Simulation summary

RPBE predicts that S diffusion along the Σ3 (111)[1-10] symmetric tilt grain boundary in fcc Rh (remark: the same calculation in r2SCAN missed its lab check) has a ΔE for moving the solute from its most stable bulk Rh site to the segregation site (negative = downhill) of -0.08 eV.